When a C atom (bonded to 2 H, N and C; one of 4 alike) of intact adsorbed Hf(NEtMe)4 on Si(100)-(2×1) with every dimer capped by one OH and one H, the OH groups aligned on one side of the row (coverage 0.42 × 10¹⁴ cm⁻²) is calculated with HSE06 ΔSCF on r2SCAN+rVV10 geometries (remark: its lab check passed, but had no case like this; the surface is metastable, as it has a lower form; at best metastable, as a reacted form is lower), the C 1s binding energy (referenced to the vacuum level of the adsorbate-free surface, calibrated to one measured line) is 290.11 eV.
When a C atom (bonded to 3 H and N, and to W of the surface) of intact adsorbed Ta(NMe2)5 on clean W(110) surface (coverage 0.88 × 10¹⁴ cm⁻²) is calculated with RPBE ΔSCF on r2SCAN+rVV10 geometries (remark: its lab check passed, but had no case like this; partly dissociated, with a bond stretched by over 18%; at best metastable, as a reacted form is lower), the EB(C 1s) (EF = 0, calibrated to one experimental line) is 285.27 eV.
When an added C atom (bonded to 1 H at 1.14 Å and 3 Si at 1.93 to 1.95 Å; 2.7 Å into the Si0.75Ge0.25 from the Si0.75Ge0.25/SiO2 interface at the channel's upper face) at C on Si's site with added H (charge -1; 3.0 Å into the Si0.75Ge0.25 from the Si0.75Ge0.25/SiO2 interface at the channel's upper face) in a stack of HfO2/SiO2/strained-Si0.75Ge0.25(001) stack (Si in-plane lattice parameter) is calculated with r2SCAN ΔSCF on HSE06 geometries (remark: atoms' shifts narrowly missed their lab check; one small model of the interface; the alloy is an ordered stand-in), the C 1s BE referenced to the Si0.75Ge0.25 VBM (calibrated to a single experimental peak) is 283.03 eV.
When a C atom (in C5H7O2; bonded to 3 H and C; one of 2 alike) of reacted acetylacetone (enol) (split into C5H7O2 (on Si) and H (on N)) on bare (10-10)-oriented β-Si3N4 surface (coverage 0.76 × 10¹⁴ cm⁻²) is calculated with HSE06 ΔSCF on r2SCAN+rVV10 geometries (remark: its lab check passed, but had no case like this; other products may be lower; less sure, as electrons probably drifted into a level that the hole pulls down), the C 1s binding energy (referenced to the vacuum level of the adsorbate-free surface, calibrated to one measured line) is 291.23 eV.
When a C atom (in C5H9O2; bonded to 2 C and O) of reacted acetylacetone (enol) (turned into C5H9O2 (with H from the slab, on Si)) on low (α) cristobalite SiO2(101) with 4.9 Si-H per nm² (coverage 0.61 × 10¹⁴ cm⁻²) is calculated with r2SCAN ΔSCF on r2SCAN+rVV10 geometries (remark: its lab check passed, but had no case like this; other products may be lower), the C 1s binding energy (referenced to the vacuum level of the adsorbate-free surface, calibrated to one measured line) is 291.45 eV.
When a C atom (in C5HF6O2; bonded to O and 2 C; one of 2 alike) of reacted hexafluoroacetylacetone (enol) (split into C5HF6O2 (on Zn) and H (on O)) on hydroxylated wurtzite ZnO(10-10) with 3.0 terminal OH, 3.0 bridging OH and 3.0 H2O per nm² (coverage 0.75 × 10¹⁴ cm⁻²) is calculated with r2SCAN ΔSCF on r2SCAN+rVV10 geometries (remark: its lab check passed, but had no case like this; other products may be lower; less sure, as electrons probably drifted into a level that the hole pulls down), the C 1s binding energy (referenced to the vacuum level of the adsorbate-free surface, calibrated to one measured line) is 292.20 eV.
We ran PBEsol ΔSCF on r2SCAN+rVV10 geometries on a C atom (bonded to 2 F and C; C-F 1.30 Å, C-C 1.34 Å) of intact adsorbed hexafluorobutadiene on amorphous Al2O3 with 7.2 F atoms/nm² (coverage 0.90 × 10¹⁴ cm⁻²) (remark: its lab check passed, but had no case like this; one small patch, and a learned potential made the glass; the surface is metastable, as it has a lower form) and found that its C 1s binding energy (referenced to the vacuum level of the adsorbate-free surface, calibrated to one measured line) is 296.23 eV.
We ran RPBE ΔSCF on r2SCAN+rVV10 geometries on a C atom (bonded to 2 H and 2 C) of intact adsorbed CpH on clean Rh(111) surface (coverage 1.01 × 10¹⁴ cm⁻²) (remark: its lab check passed, but had no case like this) and found that its EB(C 1s) (EF = 0, calibrated to one experimental line) is 284.23 eV.